First-principles data

When ordered Hg0.5Zn0.5Se in P3m1, No. 156 is calculated with Stillinger-Weber (force field), the volume is 25 Å³ per atom.
When NiCo2VSi2 in P2_1/m, No. 11 (-0.5% [001] uniaxial strain) is calculated with revPBE, the density of states within about 0.4 eV of the Fermi level is 0.867 states/eV per atom.
We ran GGA-PBE on Al2NP in R-3m, No. 166 and found that its elastic Debye temperature is 524.5 K.
When LuLaCO in R3m, No. 160 (+3% [0001] uniaxial strain) is calculated with GGA-PBE, the lowest optical phonon at the zone centre (negative if imaginary) is 83.66 cm⁻¹.
When MgCu2Si2O6 in R-3, No. 148 is calculated with GGA-PBE (remark: doubtful), the computed smallest direct gap is 1.265 eV.
When Sn2LaKO6 in Fm-3m, No. 225 is calculated with MACE-MPA-0+D3(BJ) (machine-learned potential), the lowest optical phonon at the zone centre (negative if imaginary) is -234.1 cm⁻¹.
We ran GGA-PBE on SnAg2CSiO7 in P2_1/m, No. 11 (remark: doubtful: it includes the strain energy of another functional's geometry) and found that its formation energy is -1.3 eV per atom.
We ran GGA-PBE on MnCoPd3Ni3 in P4mm (+2% uniaxial strain along [001]) and found that its net magnetic moment is 1.0 μB per atom.